Simulation summary

Q: What does PBEsol ΔSCF on r²SCAN+rVV10 geometries give for a Cl atom (bonded to Mo, and to Si of the surface) of intact adsorbed MoOCl4 on dried amorphous SiO2, with strained, exposed Si and 1.4 free OH per nm² (coverage 0.69 per nm²) (remark: its lab check passed, but had no case like this; one small patch, and a learned potential made the glass; the surface is metastable, as it has a lower form; at best metastable, as a reacted form is lower)?
A: The core-level Cl 2p3/2 binding energy (from the vacuum level of the adsorbate-free surface, calibrated to one measured line) is 206.21 eV.

Q: What does RPBE ΔSCF on r²SCAN+rVV10 geometries give for a Cl atom (in Cl3W; bonded to W) of the adsorbed product of the step WCl4* → WCl3* + Cl* (earlier: WCl5 dissociates at its bond to Cl) on clean Ru(0001) (coverage = 0.99/nm2) (remark: its lab check passed, but had no case like this; the product may have lower forms)?
A: The core-level Cl 2p3/2 binding energy (from the Fermi level, calibrated to one measured line) is 197.98 eV.

Task: estimate the HSE06 ΔSCF on r²SCAN+rVV10 geometries result for a Cl atom (bonded to Si, and to Zn of the surface) of intact adsorbed SiH2Cl2 on clean surface of InGaZnO<sub>4</sub> in the amorphous phase (coverage = 0.86/nm2) (remark: its lab check passed, but had no case like this; one small patch, and a learned potential made the glass; at best metastable, as a reacted form is lower).
Answer: core-level Cl 2p3/2 binding energy (from the vacuum level of the adsorbate-free surface, calibrated to one measured line) 206.90 eV

Task: estimate the HSE06 ΔSCF on r²SCAN+rVV10 geometries result for a Cl atom (in Cl2Zr; bonded to Zr) of the adsorbed product of the step O-H* + O-ZrCl3* → (O)2ZrCl2* + HCl (earlier: ZrCl4 binds at O-H and loses Cl as HCl) on hydroxyl-terminated α-Al<sub>2</sub>O<sub>3</sub>(0001) at a bridging OH coverage of 15.3 nm⁻² (coverage = 0.73/nm2) (remark: its lab check passed, but had no case like this; the product may have lower forms).
Answer: core-level Cl 2p3/2 binding energy (from the vacuum level of the adsorbate-free surface, calibrated to one measured line) 202.26 eV